orthorhombic ScSe₅ (Cmcm), tellurium atom occupying a selenium lattice site (Te_Se) (3-fold site), 1 in 30 | r2SCAN meta-GGA (remark: doubtful) | mean density of states in a window of roughly ±0.4 eV centred on E_F: 0.316 states/eV per atom
hexagonal Au₃Ag₂Bi₃ (P6₃/mcm), neutral silver antisite on the gold site (Ag_Au), 32-atom cell | HSE06 hybrid DFT (remark: doubtful: the cells may differ in a second way, such as a distortion that only some of them made, so their differences needn't come from the stated change) | mean density of states in a window of roughly ±0.4 eV centred on E_F: 0.304 states/eV per atom
cubic VCo₇ (Fm3̄m) | LDA (VWN) (remark: doubtful) | mean density of states in a window of roughly ±0.4 eV centred on E_F: 1.332 states/eV per atom | spin polarization near E_F: -35.09 % | maximum local spin moment: 1.608 Bohr magnetons
rhombohedral Pd₃AgSe₆ (R3), bromine atom occupying a selenium lattice site (Br_Se) (site 1 of 2), 1 in 24 | r2SCAN meta-GGA (remark: doubtful) | mean density of states in a window of roughly ±0.4 eV centred on E_F: 0.438 states/eV per atom
orthorhombic LaCoIr (Imma), platinum atom occupying a cobalt lattice site (Pt_Co), 25% Pt | HSE06 hybrid DFT | mean density of states in a window of roughly ±0.4 eV centred on E_F: 0.544 states/eV per atom
cubic MgPt₆Pd (Fm3̄m), neutral palladium antisite on the magnesium site (Pd_Mg), 32-atom cell | r²SCAN+SOC | mean density of states in a window of roughly ±0.4 eV centred on E_F: 1.038 states/eV per atom
Ti2TaMn (P4/mmm), Zr substituting for Ti, 1 in 16 | HSE03 | mean density of states in a window of roughly ±0.4 eV centred on E_F: 0.667 states/eV per atom
monoclinic Na₃LiRu₄O₈ (C2/m) | r2SCAN meta-GGA | mean density of states in a window of roughly ±0.4 eV centred on E_F: 0.487 states/eV per atom | energy relative to the composition-weighted average of LiRuO₂ and NaRuO₂ in their Pnnm forms: 1.846 meV atom⁻¹
Ti2Ir3Pt3 (Pmmm), neutral Ti vacancy, 32-atom cell | HSE06 hybrid DFT | mean density of states in a window of roughly ±0.4 eV centred on E_F: 0.366 states/eV per atom
orthorhombic RuAl₆ (Cmcm) | HSE03+SOC | mean density of states in a window of roughly ±0.4 eV centred on E_F: 0.237 states/eV per atom
cubic ZnRu₇Si₈ (Fd3̄m), far pair | HSE06 hybrid DFT | mean density of states in a window of roughly ±0.4 eV centred on E_F: 0.171 states/eV per atom
L12 ScAl₃ (Pm3̄m), neutral scandium antisite on the aluminum site (Sc_Al), 32-atom cell | DFT (PBEsol) | mean density of states in a window of roughly ±0.4 eV centred on E_F: 0.385 states/eV per atom
tetragonal Zr₅RhZn₄ (P4/mmm) | BEEF-vdW | mean density of states in a window of roughly ±0.4 eV centred on E_F: 0.628 states/eV per atom
monoclinic Ba₃Au₄Cu₂ (C2/m), iron atom occupying a copper lattice site (Fe_Cu), 1 in 6 | DFT (PBEsol) | mean density of states in a window of roughly ±0.4 eV centred on E_F: 0.523 states/eV per atom | spin polarization near E_F: -25.05 % | total spin magnetic moment of the cell: 2.299 Bohr magnetons | maximum local spin moment: 2.780 Bohr magnetons
trigonal Ga₃Al₃N₄As₂ (P3m1), neutral arsenic monovacancy (V_As) (next to 3 Al and 1 Ga), 36-atom cell | r2SCAN meta-GGA | mean density of states in a window of roughly ±0.4 eV centred on E_F: 0.099 states/eV per atom
tetragonal Ba₃GaO₅ (I4/mcm) | r2SCAN meta-GGA | mean density of states in a window of roughly ±0.4 eV centred on E_F: 1.034 states/eV per atom